Calculated properties

the reactant complex of the gas-phase ligand exchange Hf(CH3)Cl3 + Al(CH3)3 → Hf(CH3)2Cl2 + Al(CH3)2Cl, singlet; PW6B95-D3(BJ)//ωB97X-D3(BJ) (remark: not checked against measurements); relative enthalpy ΔH at 298 K (isolated reactants taken as zero): -86.2 kJ mol⁻¹
product complex of the gas-phase protolysis TaCp(CO)4 + HCOOH → Ta(HCOO)(CO)4 + CpH, calculated as a singlet; ωB97M-V//ωB97X-D3(BJ) (remark: not checked against measurements); relative enthalpy ΔH at 298 K (isolated reactants taken as zero): 75.8 kJ mol⁻¹
reactant complex of the gas-phase ligand exchange ScCp3 + AlCl3 → ScCp2Cl + AlCpCl2, calculated as a singlet; PBE0-D3(BJ)//ωB97X-D3(BJ) (remark: not checked against measurements); relative enthalpy ΔH at 298 K (isolated reactants taken as zero): -115.3 kJ mol⁻¹
reactant complex of the gas-phase abstraction Sc(Me-amd)3 + OH → Sc(CH3NC(CH2)NCH3)(Me-amd)2 + H2O, doublet; Me-amd: N,N'-dimethylacetamidinate; PBE0-D3(BJ)//ωB97X-D3(BJ) (remark: not checked against measurements); relative enthalpy ΔH at 298 K (isolated reactants taken as zero): -135.5 kJ mol⁻¹
the reactant complex of the gas-phase reaction Ru(cyclo[CHCHCHCHN])(EtCp) + Si(OH)3(Si(OH)3) → Ru(cyclo[CHCHCHCHN])(Si(OH)3) + Si(OH)3(cyclo[C(CH2CH3)CHCHCHCH]), singlet; second reactant: a molecular model of an oxygen vacancy, which is an Si-Si bond; surface modeled: silica; r2SCAN-D4//ωB97X-D3(BJ) (remark: not checked against measurements); relative enthalpy ΔH at 298 K (isolated reactants taken as zero): -54.7 kJ mol⁻¹
reactant complex (RC) for the abstraction RhH(CO)$_4$(g) + Br(g) → Rh(CO)$_4$(g) + HBr(g), doublet state; ωB97M-V//ωB97X-D3(BJ) (remark: not checked against measurements); relative enthalpy ΔH at 298 K (isolated reactants taken as zero): -71.8 kJ mol⁻¹
the product complex of the gas-phase ligand exchange RuOF4 + Al(C2H5)3 → RuO(C2H5)F3 + Al(C2H5)2F, singlet; r2SCAN-D4//ωB97X-D3(BJ) (remark: not checked against measurements); relative enthalpy ΔH at 298 K (isolated reactants taken as zero): -347.6 kJ mol⁻¹
pre-reactive complex for the protonolysis reaction Ga(CH$_3$O)F$_2$ + CH$_3$OH → Ga(CH$_3$O)$_2$F + HF in the gas phase, calculated as a singlet; r2SCAN-D4//ωB97X-D3(BJ) (remark: not checked against measurements); relative enthalpy ΔH at 298 K (isolated reactants taken as zero): -106.0 kJ mol⁻¹
the reactant complex of the gas-phase protolysis MoH(CH3O)Cp2 + CH3OH → Mo(CH3O)2Cp2 + H2, singlet; ωB97M-V//ωB97X-D3(BJ) (remark: not checked against measurements); relative enthalpy ΔH at 298 K (isolated reactants taken as zero): -48.2 kJ mol⁻¹
intermediate of the gas-phase ligand exchange Mo(CH2CHCH2)Cp(CO)2 + AlI3 → MoCpI(CO)2 + Al(CH2CHCH2)I2, on the singlet surface, new bonds made with the old ones still present; PBE0-D3(BJ)//ωB97X-D3(BJ) (remark: not checked against measurements); relative enthalpy ΔH at 298 K (isolated reactants taken as zero): -38.8 kJ mol⁻¹
pre-reactive complex for the protonolysis reaction Zr(OH)F$_3$ + H$_2$O → Zr(OH)$_2$F$_2$ + HF in the gas phase, calculated as a singlet; r2SCAN-D4//ωB97X-D3(BJ) (remark: not checked against measurements); relative enthalpy ΔH at 298 K (isolated reactants taken as zero): -64.6 kJ mol⁻¹
the reactant complex of the gas-phase protolysis AlH(CH3)2 + CH3SH → AlH(CH3S)(CH3) + CH4, singlet; PW6B95-D3(BJ)//ωB97X-D3(BJ) (remark: not checked against measurements); relative enthalpy ΔH at 298 K (isolated reactants taken as zero): -61.3 kJ mol⁻¹
the reactant complex of the gas-phase protolysis Sc(MeCp)3 + CH3OH → Sc(CH3O)(MeCp)2 + MeCpH, singlet; MeCpH: 1-methylcyclopentadiene; ωB97M-V//ωB97X-D3(BJ) (remark: not checked against measurements); relative enthalpy ΔH at 298 K (isolated reactants taken as zero): -58.2 kJ mol⁻¹
pre-reactive complex in the gas-phase reaction of VCl$_4$ with HN(CH$_3$)$_2$ forming V(N(CH$_3$)$_2$)Cl$_3$ and HCl, doublet state; PBE0-D3(BJ)//ωB97X-D3(BJ) (remark: not checked against measurements); relative enthalpy ΔH at 298 K (isolated reactants taken as zero): -84.9 kJ mol⁻¹
reactant complex of the gas-phase ligand exchange ScCp2Cl + AlCl3 → ScCpCl2 + AlCpCl2, calculated as a singlet; PW6B95-D3(BJ)//ωB97X-D3(BJ) (remark: not checked against measurements); relative enthalpy ΔH at 298 K (isolated reactants taken as zero): -182.6 kJ mol⁻¹
prereactive complex in the gas-phase abstraction reaction of Nb(CH$_3$O)$_5$ with NH$_2$ forming Nb(CH$_3$O)$_4$(HCHO) and NH$_3$, doublet state; r2SCAN-D4//ωB97X-D3(BJ) (remark: not checked against measurements); relative enthalpy ΔH at 298 K (isolated reactants taken as zero): -58.0 kJ mol⁻¹
pre-reaction complex of the gas-phase protonolysis WOF$_4$ + (CH$_3$)$_3$CNH$_2$ → WO((CH$_3$)$_3$CNH)F$_3$ + HF, calculated as a singlet; PBE0-D3(BJ)//ωB97X-D3(BJ) (remark: not checked against measurements); relative enthalpy ΔH at 298 K (isolated reactants taken as zero): -113.9 kJ mol⁻¹
exit-channel complex of the gas-phase protolysis RhF6 + (CH3)2NNH2 ⟶ Rh(CH3N(CH3)NH)F5 + HF, total spin 3/2; ωB97M-V//ωB97X-D3(BJ) (remark: not checked against measurements); relative enthalpy ΔH at 298 K (isolated reactants taken as zero): -392.1 kJ mol⁻¹
product-side complex of the gas-phase protolysis Sb(N(CH$_3$)$_2$)3 + HCl = Sb(N(CH$_3$)$_2$)2Cl + HN(CH$_3$)$_2$, calculated as a singlet; ωB97M-V//ωB97X-D3(BJ) (remark: not checked against measurements); relative enthalpy ΔH at 298 K (isolated reactants taken as zero): -114.2 kJ mol⁻¹
reactant complex of the gas-phase protolysis Ti(N(CH3)2)2Cl2 + CH3OH → Ti(N(CH3)2)(CH3O)Cl2 + HN(CH3)2, calculated as a singlet; PBE0-D3(BJ)//ωB97X-D3(BJ) (remark: not checked against measurements); relative enthalpy ΔH at 298 K (isolated reactants taken as zero): -35.7 kJ mol⁻¹
post-reactive complex in the gas-phase reaction of NiClI with HI to give NiI$_2$ and HCl, total spin 1; PBE0-D3(BJ)//ωB97X-D3(BJ) (remark: not checked against measurements); relative enthalpy ΔH at 298 K (isolated reactants taken as zero): -56.3 kJ mol⁻¹
the product complex of the gas-phase ligand exchange WCl5 + GeH4 → WHCl4 + GeH3Cl, doublet; PBE0-D3(BJ)//ωB97X-D3(BJ) (remark: not checked against measurements; strong spin-orbit coupling is left out); relative enthalpy ΔH at 298 K (isolated reactants taken as zero): -5.6 kJ mol⁻¹
post-reaction complex for the gas-phase ligand metathesis MoO$_2$Cl$_2$ + In(CH$_3$)$_3$ → MoO$_2$(CH$_3$)Cl + In(CH$_3$)$_2$Cl, calculated as a singlet; ωB97M-V//ωB97X-D3(BJ) (remark: not checked against measurements); relative enthalpy ΔH at 298 K (isolated reactants taken as zero): -115.4 kJ mol⁻¹
the reactant complex of the gas-phase oxidative addition Ru(Me-amd)2(CO) + Si2H6 → Ru(Me-amd)2(SiH3)2(CO), singlet; Me-amd: N,N'-dimethylacetamidinate; ωB97M-V//ωB97X-D3(BJ) (remark: not checked against measurements); relative enthalpy ΔH at 298 K (isolated reactants taken as zero): -104.3 kJ mol⁻¹